Q: What does HSE12 give for the (010) surface of IrSb2 (P21/c) (13.1 Å thick film)?
A: The electron affinity is 4.61 eV.

Task: estimate the PBEsol result for Se substituting for Bi (site 3 of 3) in Y4SbBi3 (P2/c) (1 in 12).
Answer: energy of substitution -1.72 eV

Task: estimate the LDA result for Na substituting for Ni in Ni2In3 (P-3m1) (1 in 12) (remark: doubtful: it includes the strain energy of another functional's geometry).
Answer: energy of substitution 1.64 eV

Task: estimate the HSE06 result for the (11-20) surface of Ag3Cu2Al3 (P3m1) (5.7 Å thick film).
Answer: calculated energy gap 0.00 eV

Q: What does LDA give for the (010) surface of ordered Cd0.8Hg0.2S0.8Te0.2 (Cm) (4.2 Å thick film)?
A: The ionization energy is 5.97 eV.

Q: What does SOGGA give for Y3Ru2Au (P4/mmm)?
A: The mean density of states in a window of roughly ±0.4 eV centred on EF is 0.535 states/eV per atom.

Task: estimate the PET-OMat-S (machine-learned potential) result for ordered Cd0.2Hg0.6Zn0.2Te (R3m) (remark: without LO-TO splitting).
Answer: highest-frequency Γ mode without LO–TO splitting 167 cm⁻¹

Task: estimate the PET-MAD-S 1.6 (machine-learned potential) result for the (001) surface of Pb3Sn2Se5 (Immm) (10.7 Å thick film).
Answer: surface energy σ 0.45 J/m2

Q: What does r2SCAN+D3(BJ) give for a substitutional tin impurity at the arsenic site (site 1 of 3) in In6NP2As3 (P1) (substituted fraction x = 1/12)?
A: The calculated energy gap between occupied and unoccupied states is 0.000 eV.

Q: What does r2SCAN+D3(BJ)-ATM give for the (110) surface of Ca5AuZn4 (P4/mmm) (7.6 Å thick film)?
A: The surface energy σ is 0.87 J/m2.

Q: What does PBEsol give for the (10-10) surface of YZrP2 (R-3m) (8.8 Å thick film)?
A: The work function is 3.88 eV.

Task: estimate the PBEsol result for the (100) surface of BaPb2F5I (P4/nmm) (12.0 Å film).
Answer: ionization energy 6.39 eV

Task: estimate the HSE12 result for a neutral selenium-site vacancy (next to 1 Hf and 2 Zr) in a sheet of Hf2ZrS4Se2 (periodic cell with 27 atoms) (remark: doubtful).
Answer: total spin moment per cell 2 μB

Q: What does MS1 give for Sn substituting for Cu in B2 PdCu (Pm-3m) (1 in 16) (remark: doubtful: it includes the strain energy of another functional's geometry)?
A: The energy of substitution is -2.18 eV.

Q: What does PBEsol give for Y2Pt5Cu5 (Pmmm)?
A: The mean density of states in a window of roughly ±0.4 eV centred on EF is 0.400 states/eV per atom.

Task: estimate the r2SCAN result for the (100) surface of BaCoTe2O8 (C2/m) (12.7 Å film).
Answer: surface energy σ 0.40 J/m2